With r2SCAN on HSE06 geometries, we obtain for a Ga self-interstitial in hexagonal GaN (charge +2, spin 1/2, about C3v symmetry, nucleus: N with 5 Ga at 1.95 to 2.23 Å, 1.95 Å from the atom with the most spin, mean of 3 alike) (remark: in a test radical the isotropic part was over 25% off the all-electron value) an isotropic ¹⁴N hyperfine coupling a of 34.1 MHz and an axial ¹⁴N hyperfine coupling b (A∥ = a + 2b) of 3.35 MHz. Calculations on a Si-on-N antisite in β-Si$_{3}$N$_{4}$ (charge 0, spin 1/2, on the N site with 3 Si at a mean 1.73 Å, about C3h symmetry, nucleus: N with 3 Si at 1.71 to 1.74 Å, 3.04 Å from the atom with the most spin, mean of 6 alike) with r2SCAN on HSE06 geometries (remark: this charge is never the stable one; in a test radical the isotropic part was over 25% off the all-electron value) yield an isotropic ¹⁴N hyperfine coupling a of 5.26 MHz and an axial ¹⁴N hyperfine coupling b (A∥ = a + 2b) of 0.81 MHz. Calculations on a N-on-O antisite in sinoite (Si$_{2}$N$_{2}$O) (charge +1, spin 1, about Cs symmetry, nucleus: N with 3 Si at 1.69 to 1.74 Å, 2.79 Å from the atom with the most spin, mean of 2 alike) with HSE (remark: HSE06, which gave the structure, may spread the hole too far) yield an isotropic ¹⁴N hyperfine coupling a of 0.71 MHz, an axial ¹⁴N hyperfine coupling b (A∥ = a + 2b) of 1.53 MHz, a quadrupole coupling eQVzz/h of ¹⁴N of -1.73 MHz, a field-gradient asymmetry η of 0.06, a net spin on the atom (in its Voronoi cell) of 0.050 electrons and a net s spin on the atom (in its PAW sphere) of 0.001 electrons.